With r2SCAN-L, we obtain for MgCuZn₂O₄ in Pmm2 an electron effective mass of 1.09 mₑ.

Calculations on ordered Ga₀.₂Al₀.₈P in I4̄m2 with TASK (remark: doubtful) yield an electron effective mass of 0.33 mₑ.

With revTPSS, we obtain for NaRhSe₂ in R3m an electron effective mass of 0.26 mₑ.

With PBEsol, we obtain for Li₂AgGa₃O₆ in C2/m an electron effective mass of 0.49 mₑ.

With PBEsol, we obtain for ordered AlP₀.₆As₀.₄ in Imm2 (remark: doubtful) an electron effective mass of 0.33 mₑ.

With rVV10, we obtain for Li2TeBr6 in R-3 an electron effective mass of 0.99 mₑ.

With LDA, we obtain for AgGaSTe in I212121 an electron effective mass of 0.08 mₑ.

Calculations on B₂NP in P4̄m2 with PBEsol+D3(BJ) yield an electron effective mass of 0.31 mₑ.

Calculations on gallium niobate in I4̄ with TASK (remark: doubtful) yield an electron effective mass of 4.17 mₑ.

Calculations on BaCl₄ in P1̄ with r2SCAN (remark: doubtful) yield an electron effective mass of 2.10 mₑ.

Calculations on CsBaSrO₆I in R3 with r2SCAN yield an electron effective mass of 0.60 mₑ.

Calculations on Be₂SiCN₄ in I2₁2₁2₁ with PBEsol (remark: doubtful) yield an electron effective mass of 1.81 mₑ.

With PBEsol, we obtain for Al₆PAs₃Sb₂ in P3m1 an electron effective mass of 0.15 mₑ.

With vdW-DF, we obtain for InHfF₅ in Imm2 an electron effective mass of 0.64 mₑ.

With GAM, we obtain for BeZn₃TeS₃ in R3m an electron effective mass of 0.24 mₑ.

Calculations on Cs₄AuBr₃ in Cmmm with LDA (VWN) yield an electron effective mass of 0.61 mₑ.

Calculations on ordered MgSe₀.₅Te₀.₅ in R3̄m with rMS-RPBEl yield an electron effective mass of 0.26 mₑ.

With HISS+SOC, we obtain for Rb₂Ca₂SbBi in P4mm an electron effective mass of 0.20 mₑ.

With PBEsol, we obtain for ordered Y₂Se₀.₅S₂.₅ in Cm an electron effective mass of 0.40 mₑ.

With PBEsol, we obtain for NaSnAs in P3m1 an electron effective mass of 0.22 mₑ.

Calculations on ordered ZnS₀.₈Te₀.₂ in I4̄ with PBEsol yield an electron effective mass of 0.14 mₑ.

With LDA, we obtain for CaAl2S4 in R-3m an electron effective mass of 0.27 mₑ.

Calculations on RbK₂Cu₃AsP in R3m with LDA yield an electron effective mass of 0.31 mₑ.

Calculations on Cs4AuI2Cl in P2/m with PBEsol (remark: doubtful) yield an electron effective mass of 0.56 mₑ.

Calculations on Tl₃GaO₄Cl₄ in Fmm2 with r2SCAN+D4 yield an electron effective mass of 0.28 mₑ.

Calculations on AlIn₃P₂AsSb in P1 with PBEsol yield an electron effective mass of 0.05 mₑ.

Calculations on SnGe2Se6 in C2/c with AM05 yield an electron effective mass of 0.26 mₑ.

Calculations on ordered La₂Se₂.₅S₀.₅ in Pm with AM05 yield an electron effective mass of 0.53 mₑ.

With PBEsol, we obtain for Au2SnS3 in Cc an electron effective mass of 0.30 mₑ.

Calculations on Mo₃S₃SeTe₂ in Cm with r2SCAN yield an electron effective mass of 0.76 mₑ.

Calculations on K2SCl6 in C2/m with PBEsol (remark: doubtful) yield an electron effective mass of 0.48 mₑ.

With PBEsol, we obtain for RbTlHfF₆ in P312 an electron effective mass of 1.28 mₑ.